Q: What does r2SCAN+rVV10 give for Tb7RhBr12 (space group R-3)?
A: The mean Bader charge on terbium atoms is 1.70 e, the mean Bader charge on rhodium atoms is -2.96 e and the mean Bader charge on bromine atoms is -0.74 e.

Q: What does r2SCAN give for Sr4MgIn (space group P4/mmm)?
A: The width of the hyperbolic region is 0.00 eV and the avg. Im ε_inter for λ from 800 to 2500 nm is 31.